Crystal; Symmetry; Case; observed; Functional; Remark; Result
TiSiO4; Cmmm; under uniaxial strain of +2.4% in the [100] direction, other dimensions fixed; -; GGA-PBE; doubtful; mean clamped-ion dielectric constant 5.789
Ag2SiO3; Cmcm; -; -; GGA-PBEsol; doubtful; "mean clamped-ion dielectric constant 4.588; direction-averaged n(0) 2.142"
Sr2KAsBr2; P-6m2; -; -; GGA-PBEsol; doubtful; "mean clamped-ion dielectric constant 5.626; direction-averaged n(0) 2.372"
rhombohedral TiBaO3; R3m; biaxially strained by -1.5% in the (0001) plane; "unstrained TiBaO3 (P4mm): electronic permittivity = 5.8 (from n squared), size of the birefringence = 0.064 (single crystal, at 600 nm); unstrained TiBaO3 (perovskite): refractive index = 2.4 (optical)"; LDA; -; "mean clamped-ion dielectric constant 5.745; direction-averaged n(0) 2.397; extraordinary minus ordinary refractive index -0.112"